Formula & Space group & Method & Remark & Bulk modulus [GPa] \\
\hline
La$_2$NiZn & R3m & MACE-MPA-0 (machine-learned potential) & doubtful: it relaxed to a cell whose proportions differ from the given one's by over 8% & 41 \\
MgSnN$_2$ & I$\bar{4}$2d & PET-OMAD-S (machine-learned potential) & - & 126 \\